First-principles data

At the DFT-LDA level, a sheet of AlNaP2Se6 [C2] (thickness of 3 layers) shows a calculated Eg (direct) of 2.052 eV.
At the GGA-PBEsol level, barium indate (Ba2In2O5) [C2/m] shows a G_VRH of 37.27 GPa, a Young's modulus (Voigt–Reuss–Hill average) of 96.47 GPa, a Poisson's ratio (Hill) of 0.294, a longitudinal wave speed cL in a polycrystal of 4.473 km/s and a transverse wave speed cT in a polycrystalline solid of 2.415 km/s.
At the GGA-PBEsol level, a (001) film of BaIrAs2 (about 11 Å thick (on the ordered crystal's own axes), with Ni for the outermost Ir) shows an electronic DOS in a window of about ±0.2 eV centered on the Fermi energy of 0.643 states/eV per atom.
According to PET-MAD-S 1.6 (machine-learned potential), the (100) surface of RhAg2Zn5 [I4/mmm] (7.8 Å film) has a surface energy σ of 1.21 J/m^2.
According to HSE06+D3(BJ), a neutral Pt-on-Ti antisite (Pt(Ti)) in PtTiSTe3 [P3m1] (24-atom supercell, referenced to the pure elements) (remark: doubtful: it includes the strain energy of another functional's geometry) has a formation energy E_f of 2.36 eV.
At the GGA-PBEsol level, Rh2CoCu2Al5 [Amm2] shows a longitudinal wave speed cL in a polycrystal of 6.077 km/s, a transverse wave speed cT in a polycrystalline solid of 2.990 km/s and a ΘD (elastic) of 428.3 K.
At the GGA-PBEsol level, a neutral La vacancy (V(La)) (next to 2 As and 4 Se) in La2AsSe [Pmmn] (32-atom supercell, referenced to the pure elements) (remark: doubtful) shows a formation energy E_f of 3.43 eV.
At the r2SCAN meta-GGA level, a neutral In vacancy (V(In)) in barium indium antimonide (BaIn2Sb) [P4mm] (32-atom supercell, referenced to the pure elements) shows a formation energy E_f of 0.46 eV.
According to DFT-LDA, the (001) GaAgOS surface [P21/c] (film thickness 11.6 Å) (remark: doubtful: it includes the strain energy of another functional's geometry) has a surface energy σ of 0.61 J/m^2.
According to LAK, In5GaP3Sb3 [Pmm2] (remark: doubtful: it includes the strain energy of another functional's geometry) has a formation enthalpy of -0.35 eV atom⁻¹.
At the r2SCAN+SOC level, Cu substituting for Pd in PdNi4AlP [P4/mmm] (1 in 4) shows an electronic DOS in a window of about ±0.4 eV centered on the Fermi energy of 0.317 states/eV per atom.
At the DD-r2SCANH level, P on the S site (P(S)) (site 1 of 6) in cadmium zinc sulfide (Cd7ZnS8) [Amm2] (1/16 substitution) shows a calculated energy of the lowest unoccupied state relative to the highest occupied state of 0.000 eV.
At the HSE06 hybrid DFT level, the (10-10) surface of IrNi5 [P-62m] (15.0 Å film) (remark: doubtful) shows a work function Φ of 4.02 eV.
At the SevenNet-0 (machine-learned potential) level, As on the Al site (As(Al)) in intermetallic TiCu2Al [Fm-3m] (1/8 substitution) shows a ΔE_sub of 0.63 eV.
At the BEEF-vdW level, the (110) surface of ScZrRuCo [F-43m] (8.9 Å film) shows an electronic DOS in a window of about ±0.2 eV centered on the Fermi energy of 0.855 states/eV per atom.
At the GGA-PBEsol level, vanadium on the Pd site in B20 AlPd (3.12% V-doped) (remark: doubtful) shows an electronic DOS in a window of about ±0.4 eV centered on the Fermi energy of 0.264 states/eV per atom.
At the HSE06 hybrid DFT level, the (10-10) intermetallic Ti10Sn7 surface [P-31m] (film thickness 14.1 Å) shows a work function Φ of 4.49 eV.
At the HSE06 hybrid DFT level, the (110) surface of VPdAu [I4mm] (3.9 Å film) (remark: doubtful: it includes the strain energy of another functional's geometry) shows a surface energy σ of 1.16 J/m^2.
At the r2SCAN+SOC level, a neutral H interstitial defect (H(i)) in ruthenium nickel boride (Ru2NiB2) [P4/mbm] (40-atom supercell, referenced to the pure elements) shows a formation energy E_f of 0.59 eV.
According to vdW-DF-C09, the (10-10) surface of Pd2AgZn6 [P-62m] (12.8 Å film) (remark: doubtful: it includes the strain energy of another functional's geometry) has a surface energy σ of 1.82 J/m^2.
According to GGA-PBEsol, a neutral H interstitial defect (H(i)) in platinum silver fluoride (PtAgF6) [R-3] (supercell of 32 atoms) has an electronic DOS in a window of about ±0.4 eV centered on the Fermi energy of 0.644 states/eV per atom.
According to r2SCAN+rVV10, Ta on the Mo site (Ta(Mo)) in strontium molybdate (SrMoO4) [P21/c] (1/4 substitution) has a total spin magnetic moment of the cell of 1 μB and a highest spin magnetic moment among all atomic sites of 0.700 μB.
At the r2SCAN+rVV10 level, the (100) surface of V5Cr4 [I4/mmm] (8.7 Å film) shows a surface energy σ of 4.00 J/m^2.
At the GGA-PBEsol level, intermetallic Fe3Co2Ga [C2/m] shows a volume per atom of 11.2 Å^3/atom.
According to MGGAC, the (110) surface of copper platinum antimonide (CuPtSb) [F-43m] (film thickness 12.9 Å) has a work function Φ of 4.94 eV.
According to HSE06 hybrid DFT, aluminum zirconium titanium oxide (Al4ZrTi2O12) [R-3] has a volume per atom of 9.7 Å^3/atom.
According to HISS, Bi on the Sn site (Bi(Sn)) (next to 3 Ag and 6 Lu) in intermetallic LuAgSn [P31m] (1/9 substitution) has an electronic DOS in a window of about ±0.4 eV centered on the Fermi energy of 0.166 states/eV per atom.
According to MS1, barium zincate (BaZnO2) [Cmcm] has a formation enthalpy of -2.10 eV atom⁻¹.
According to HSE06 hybrid DFT, the (100) AgSbSe3 surface [C2/m] (film thickness 13.6 Å) has a work function Φ of 5.43 eV.
According to HSE06 hybrid DFT, the (110) intermetallic VPd2Ag surface [P4/mmm] (film thickness 7.8 Å) (remark: doubtful: it includes the strain energy of another functional's geometry) has a surface energy σ of 1.37 J/m^2.
According to r2SCAN meta-GGA, Ag4Al7 [P1] has a lattice parameter a of 3.995 Å, a unit cell dimension b of 6.460 Å and a c of 7.462 Å.
At the DFT-LDA level, In substituting for Au (14-fold site) in Ca3Au4Sn [R-3m] (1 in 16) shows an electronic DOS in a window of about ±0.4 eV centered on the Fermi energy of 0.408 states/eV per atom.